DFT results

Within PBEsol ΔSCF on r2SCAN+rVV10 geometries, a C atom (bonded to H and 2 C, and to 3 Ru of the surface; one of 2 alike) of intact adsorbed NiCp2 on clean Ru(0001) (areal coverage of 0.99 per square nanometer) (remark: not checked against measurements; partly dissociated, with a bond stretched by over 18%) is found to have a C 1s BE shift from C with 4 bonded H neighbors in CH4 vapor (WF of the adsorbate-free surface added) of -0.92 eV.
Within LDA on rescaled PBEsol geometries, the [-12-10] step on the (10-10) surface of Co [P6_3/mmc, hexagonal] (monolayer-high step on the unreconstructed (30-31) vicinal surface, 11.9 Å wide terraces with closely spaced top two planes, PBEsol minimum-energy edge termination with 8-fold coordinated Co as its least coordinated atom) (remark: such dipoles came out smaller than the few measured ones) is found to have a dipole moment per step-edge period μ_step (positive for a work function decrease) of -0.027 D.
Within rev-vdW-DF2, untwisted (0°) bilayer GaSe under in-plane interlayer translation from AbbA BccB to AbbA CaaC (compressed along the stacking direction at 4 GPa, stacking written bottom first, anions in caps) (remark: not checked against measurements; sensitive to the choice of valence shells) is found to have an activation energy for interlayer sliding of 49.79 meV per unit cell, a barrier height per unit area along the sliding path of 4.018 meV/Å^2 and a maximum interlayer shear stress of 918 MPa.
Within r2SCAN-D4//ωB97X-D3(BJ), the product complex of the gas-phase protolysis Ir(acac)(CO)2 + HBr → IrBr(CO)2 + Hacac (singlet; Hacac: acetylacetone (enol), acac: acetylacetonate) (remark: not checked against measurements) is found to have an enthalpy at 298 K with respect to the infinitely separated reactants of -56.2 kJ/mol.
Within HISS, Au on the Hf site (Au_Hf) in HfZrO4 [Pc, monoclinic] (N↑ − N↓ equivalent to 0 μB at q = -1 and 1 μB at q = -2) (remark: such values missed their lab check) is found to have a ΔE_rel at q = -1, initial geometry q = -2 of 1.43 eV, a Huang–Rhys factor for lattice relaxation after the charge-state change -2 → -1, evaluated in charge state -1 of 26, an effective harmonic phonon energy of the q = -1 potential energy curve in the -1/-2 configuration coordinate diagram of 50 meV, a ΔE_rel at q = -2, initial geometry q = -1 of 1.51 eV, a Huang–Rhys factor for lattice relaxation after the charge-state change -1 → -2, evaluated in charge state -2 of 31 and an effective harmonic phonon energy of the q = -2 potential energy curve in the -1/-2 configuration coordinate diagram of 45 meV.
Within DD-RSH-CAM, interstitial Ru in GaAl3P4 [P-43m] (an ordered alloy) (remark: a lower state may be missing; this method missed its lab check on levels) is found to have a FWHM at 300 K of the luminescence from hole capture by a centre of charge 0 of 0.29 eV.
Within r²SCAN, a free-standing (0001) slab, 2.45 nm thick, of Ta2N [P-3m1, trigonal] (15-atomic-layer slab, Ta-terminated on both sides, unrelaxed spacing of 1.26 Å to the subsurface N layer, T = 300 K, transport along [11-20], projected onto atomic spheres) is found to have a proportion of the total ballistic conductance G_bal in atomic plane 1 from the top (a plane of tantalum) of 8.2 %, a proportion of the total ballistic conductance G_bal in atomic plane 2 from the top (a plane of nitrogen) of 1.6 %, a proportion of the total ballistic conductance G_bal in atomic plane 3 from the top (a plane of tantalum) of 8.3 %, a proportion of the total ballistic conductance G_bal in atomic plane 4 from the top (a plane of tantalum) of 8.6 %, a proportion of the total ballistic conductance G_bal in atomic plane 5 from the top (a plane of nitrogen) of 1.8 % and a proportion of the total ballistic conductance G_bal in atomic plane 6 from the top (a plane of tantalum) of 11.6 %.
O on P's site next to Te on P's site in zinc-blende GaP [F-43m] (charge +1, spin 1/2, about C1 symmetry, nucleus: Ga with 4 P at 2.36 Å, 3.87 Å from the atom with the most spin, the higher in isotropic coupling's size of 2 such) was studied in r2SCAN on HSE06 geometries (remark: this charge is never the stable one; the isotropic part lacks core polarization; in a test radical the isotropic part was over 25% off the all-electron value), where its gallium-69 contact hyperfine constant equals 110 MHz and its axial hyperfine coupling constant b of ⁶⁹Ga (with A∥ = a + 2b) equals 5.33 MHz.